Calculated properties

Task: estimate the r²SCAN result for VCu₅Zn₄ (space group P4/mmm).
Answer: avg. Bader charge (V) 0.85 e, avg. Bader charge (Cu) -0.30 e and avg. Bader charge (Zn) 0.16 e

Q: What does r²SCAN give for ScZr₂TaO (space group P4/mmm)?
A: The ε″ (interband, 0.5 eV) is 50, the ε″ (interband, 0.75 eV) is 36, the ε″ (interband, 1 eV) is 34, the ε″ (interband, 1.25 eV) is 32, the ε″ (interband, 1.5 eV) is 29 and the ε″ (interband, 2 eV) is 24.

Q: What does r²SCAN+rVV10 give for Zr₂SbSe₂ (space group R3̄m)?
A: The EFG V_zz (Zr) is 0.32 ×10²¹ V/m², the quadrupole asymmetry parameter for zirconium is 0.00, the absolute value of the nuclear quadrupole coupling constant of zirconium is 1.35 MHz, the Zr NQR frequency ν_NQR (highest line) is 0.404 MHz, the EFG V_zz (Sb) is -6.20 ×10²¹ V/m² and the quadrupole asymmetry parameter for antimony is 0.00.

Task: estimate the HSE06 result for C₁₂H₁₂AgCuN₃O₇ (space group P1̄).
Answer: calculated E_gap 3.7 eV

Q: What does r²SCAN give for HfTi₂Ni₃PdAs₄ (space group Pm)?
A: The formation enthalpy is -0.7 eV/atom.

Task: estimate the r²SCAN result for Ba₂As₂TeO₉ (space group P1̄).
Answer: ratio of bulk modulus to shear modulus 2.25, longitudinal wave speed c_L 3.91 km/s, transverse wave speed c_T 2.07 km/s, average sound speed v_avg 2.31 km/s, Θ_D 270 K and glass limit of κ_lat 0.69 W/m-K

Task: estimate the r²SCAN result for Na2Sc2Sb2O (space group I4/mmm).
Answer: volume per atom 23 Å3/atom

Q: What does r²SCAN give for V₂CrMn₃ (space group P4/mmm)?
A: The magnetization M is 0.2 Bohr magnetons per atom.

Q: What does r²SCAN give for Mn3Rh2Se8 (space group C2/m)?
A: The elastic stiffness constant C46 is 3.2 GPa.

Q: What does r²SCAN+rVV10 give for K₂NpBr₄Cl₂ (space group C2/m)?
A: The formation enthalpy is -2.0 eV/atom.

Task: estimate the r²SCAN result for ZrPd3Zn2 (space group P-3m1).
Answer: ε″ (interband, 3 eV) 11 and ε″ (interband, 5 eV) 8.0

Q: What does r²SCAN+U+rVV10 give for FeUI₆ (space group C2/m)?
A: The calculated E_g^dir is 0.97 eV and the calculated band gap with SOC is 0.84 eV.

Task: estimate the r²SCAN result for MgPd9Al2 (space group P4/mmm).
Answer: ε″ (interband, 0.5 eV) 75, ε″ (interband, 0.75 eV) 40, ε″ (interband, 1 eV) 29, ε″ (interband, 1.25 eV) 21, ε″ (interband, 1.5 eV) 22 and ε″ (interband, 2 eV) 28

Q: What does HSE06 give for K₆IBr₅ (space group C2/m)?
A: The calculated E_g^dir is 5.34 eV, the calculated band gap with SOC is 5.09 eV and the calculated smallest same-k valence-to-conduction gap with SOC is 5.09 eV.

Task: estimate the r²SCAN result for MgZn₂As₂ (space group P3̄m1).
Answer: absolute value of the nuclear quadrupole coupling constant of zinc 1.69 MHz, Zn NQR frequency ν_NQR (highest line) 0.508 MHz, EFG V_zz (As) 2.15 ×10²¹ V/m², quadrupole asymmetry parameter for arsenic 0.00, absolute value of the nuclear quadrupole coupling constant of arsenic 16.1 MHz and As NQR frequency ν_NQR (highest line) 8.07 MHz

Q: What does HSE06 give for ordered InTe₀.₅S₂.₅ (space group P1)?
A: The calculated E_gap is 2.6 eV.